First-principles data

gaseous ZnMe2(thf), name: dimethyl(tetrahydrofuran)zinc
functional: G0W0@ωB97X-D3(BJ)//ωB97X-D3(BJ)
remark: not checked against measurements
E_B of occupied level 2 (numbered from the HOMO, degenerate levels grouped): 10.0 eV
E_B of occupied level 3 (numbered from the HOMO, degenerate levels grouped): 11.1 eV
E_B of occupied level 4 (numbered from the HOMO, degenerate levels grouped): 12.4 eV
E_B of occupied level 5 (numbered from the HOMO, degenerate levels grouped): 12.5 eV
E_B of occupied level 6 (numbered from the HOMO, degenerate levels grouped): 12.6 eV
E_B of occupied level 7 (numbered from the HOMO, degenerate levels grouped): 12.8 eV

gaseous ZnMe(StBu), name: (tert-butanethiolato)(methyl)zinc
functional: G0W0@ωB97X-D3(BJ)//ωB97X-D3(BJ)
remark: not checked against measurements
E_B of occupied level 2 (numbered from the HOMO, degenerate levels grouped): 9.5 eV
E_B of occupied level 3 (numbered from the HOMO, degenerate levels grouped): 10.8 eV
E_B of occupied level 4 (numbered from the HOMO, degenerate levels grouped): 11.5 eV
E_B of occupied level 5 (numbered from the HOMO, degenerate levels grouped): 12.2 eV
E_B of occupied level 6 (numbered from the HOMO, degenerate levels grouped): 13.3 eV
E_B of occupied level 7 (numbered from the HOMO, degenerate levels grouped): 13.7 eV

gaseous InMe3(CO), name: carbonyltrimethylindium
functional: G0W0@ωB97X-D3(BJ)//ωB97X-D3(BJ)
remark: not checked against measurements
E_B of occupied level 2 (numbered from the HOMO, degenerate levels grouped): 12.3 eV
E_B of occupied level 3 (numbered from the HOMO, degenerate levels grouped): 13.4 eV
E_B of occupied level 4 (numbered from the HOMO, degenerate levels grouped): 15.4 eV
E_B of occupied level 5 (numbered from the HOMO, degenerate levels grouped): 17.6 eV
E_B of occupied level 6 (numbered from the HOMO, degenerate levels grouped): 20.5 eV
E_B of occupied level 7 (numbered from the HOMO, degenerate levels grouped): 21.1 eV

gaseous InH(NMe3), name: hydrido(trimethylamine)indium
functional: G0W0@ωB97X-D3(BJ)//ωB97X-D3(BJ)
remark: not checked against measurements
E_B of occupied level 2 (numbered from the HOMO, degenerate levels grouped): 9.5 eV
E_B of occupied level 3 (numbered from the HOMO, degenerate levels grouped): 11.8 eV
E_B of occupied level 4 (numbered from the HOMO, degenerate levels grouped): 13.6 eV
E_B of occupied level 5 (numbered from the HOMO, degenerate levels grouped): 13.9 eV
E_B of occupied level 6 (numbered from the HOMO, degenerate levels grouped): 14.7 eV
E_B of occupied level 7 (numbered from the HOMO, degenerate levels grouped): 16.6 eV